Q: What does HSE06 hybrid DFT give for silicon replacing indium next to interstitial hydrogen in zinc-blende indium phosphide (F-43m) (charge +1, spin 1/2, about C3v symmetry, nucleus: In with 4 P at 2.54 to 2.55 Å, 2.55 Å from the atom with the most spin, mean of 3 alike) (remark: this charge is never the stable one; the isotropic part lacks core polarization)?
A: The principal ¹¹⁵In hyperfine value (smallest in size) is -40.7 MHz, the principal ¹¹⁵In hyperfine value (middle in size) is -42.5 MHz and the principal ¹¹⁵In hyperfine value (largest in size) is -46.2 MHz.

Q: What does HSE06 hybrid DFT give for aluminum replacing indium next to molybdenum replacing indium in bixbyite indium oxide (Ia-3) (charge +1, spin 1, on the In site with 6 O at a mean 2.18 Å and the In site with 6 O at a mean 2.19 Å, about C1 symmetry, nucleus: In with 6 O at 2.13 to 2.26 Å, 3.39 Å from the atom with the most spin) (remark: rough, as it's sensitive to the k-mesh; the isotropic part lacks core polarization)?
A: The principal ¹¹⁵In hyperfine value (smallest in size) is 106 MHz, the principal ¹¹⁵In hyperfine value (middle in size) is 106 MHz and the principal ¹¹⁵In hyperfine value (largest in size) is 113 MHz.